[r2SCAN+SOC] CsCuF3 (space group I4/mcm), neutral F vacancy (6-fold site), 30-atom cell, from the pure elements (remark: doubtful: it includes the strain energy of another functional's geometry): defect formation energy = 3.31 eV
[r²SCAN] AlMg₂Ca₃ (space group P2/m), neutral vacant Mg site (next to 8 Ca and 6 Mg), 48-atom simulation cell, with respect to the elemental phases: defect formation energy = 0.84 eV
[r2SCAN+D3(BJ)] ZrSnPt3Se10 (space group P3m1), neutral Se vacancy (site 5 of 10), 45-atom cell, from the pure elements: defect formation energy = 1.57 eV
[optPBE-vdW] AlIn₇Sb₈ (space group P1), neutral vacant Sb site (site 4 of 8), 32-atom simulation cell, with respect to the elemental phases (remark: doubtful: it includes the strain energy of another functional's geometry): defect formation energy = 2.04 eV
[PBEsol] GaPdRuHf (space group I4̄m2), neutral vacant Ga site, 32-atom simulation cell, with respect to the elemental phases: defect formation energy = 2.97 eV
[r2SCAN+rVV10] Y3CuO (space group Cmcm), neutral Y-on-Cu antisite, 30-atom cell, from the pure elements: defect formation energy = 2.33 eV
[HSE06] Rb2Ti6O13 (space group C2/m), neutral O vacancy (site 6 of 7), 42-atom cell, from the pure elements: defect formation energy = 5.52 eV
[PBEsol] YPt6B2 (space group P6/mmm), neutral B vacancy, 54-atom cell, from the pure elements: defect formation energy = 1.53 eV
[optB88-vdW] Ti₄C₂AsSe (space group P6̄m2), neutral vacant Ti site (site 2 of 2), 32-atom simulation cell, with respect to the elemental phases (remark: doubtful: it includes the strain energy of another functional's geometry): defect formation energy = 4.85 eV
[r2SCAN-L] Y8As3Te4Se (space group R-3m), neutral Y vacancy (next to 3 As and 3 Te), 32-atom cell, from the pure elements (remark: doubtful: it includes the strain energy of another functional's geometry): defect formation energy = 1.98 eV
[HSE06] NiCo₃SiGe (space group Pmn2₁), neutral vacant Si site, 24-atom simulation cell, with respect to the elemental phases (remark: doubtful: it includes the strain energy of another functional's geometry): defect formation energy = 1.79 eV
[mBEEF] MgZn6O7 (space group Cm), neutral O vacancy (site 7 of 7), 28-atom cell, from the pure elements (remark: doubtful: it includes the strain energy of another functional's geometry): defect formation energy = 5.23 eV
[r²SCAN] AlCo₃Mn₅Nb₃ (space group P3m1), neutral vacant Nb site (next to 3 Al, 6 Co, 6 Mn and 1 Nb), 36-atom simulation cell, with respect to the elemental phases (remark: doubtful: the cells may be in different spin or electronic states, so their differences needn't come from the stated change): defect formation energy = -0.06 eV
[HSE06] ZnCdO₂ (space group Cmmm), neutral vacant O site (next to 2 Cd and 2 Zn), 32-atom simulation cell, with respect to the elemental phases (remark: doubtful: it includes the strain energy of another functional's geometry): defect formation energy = 2.73 eV
[r2SCAN+SOC] Nb₅TaAs₃P₃ (space group Imm2), neutral P-on-As antisite defect (site 3 of 3), 48-atom simulation cell, with respect to the elemental phases (remark: doubtful: it includes the strain energy of another functional's geometry): defect formation energy = -0.60 eV
[r²SCAN] Zn₄Cd₂SeTe₅ (space group P3m1), neutral Te interstitial, 36-atom simulation cell, with respect to the elemental phases (remark: doubtful: it includes the strain energy of another functional's geometry): defect formation energy = 2.28 eV
[AM05] VTi₆ZrN₄ (space group Amm2), neutral vacant N site (next to 5 Ti and 1 V), 24-atom simulation cell, with respect to the elemental phases (remark: doubtful: it includes the strain energy of another functional's geometry): defect formation energy = 4.89 eV
[HSE06] Y₂Mg₃ (space group P4/mmm), neutral vacant Mg site (site 4 of 4), 40-site supercell, μ_Y at the Y-rich limit (remark: doubtful: it includes the strain energy of another functional's geometry): defect formation energy = 1.53 eV
[PET-OMAD-S (machine-learned potential)] In8PAs3Sb4 (space group Pm), neutral In vacancy (site 5 of 8), 32-atom cell, from the pure elements: defect formation energy = 2.35 eV
[LDA] Sn₂F₃Cl (space group P2₁3), neutral vacant Sn site (site 1 of 2), 24-atom simulation cell, with respect to the elemental phases (remark: doubtful: it includes the strain energy of another functional's geometry): defect formation energy = 2.46 eV
[HSE06] Pt₄MoHfSi₆ (space group Pm), neutral interstitial O, 24-atom simulation cell, with respect to the elemental phases (remark: doubtful: it includes the strain energy of another functional's geometry): defect formation energy = -1.63 eV
[TM] HfAg₂RbCsSe₄ (space group P2), neutral vacant Ag site (site 2 of 2), 36-atom simulation cell, with respect to the elemental phases (remark: doubtful: it includes the strain energy of another functional's geometry): defect formation energy = 1.19 eV
[MACE-MPA-0+D3(BJ) (machine-learned potential)] ZrAgKF₆ (space group P312), neutral interstitial He, 27-atom simulation cell, with respect to the elemental phases: defect formation energy = -0.07 eV
[optB88-vdW] AlAg₃Au₄ (space group P4/mmm), neutral vacant Ag site (site 1 of 2), 32-atom simulation cell, with respect to the elemental phases (remark: doubtful: it includes the strain energy of another functional's geometry): defect formation energy = 0.77 eV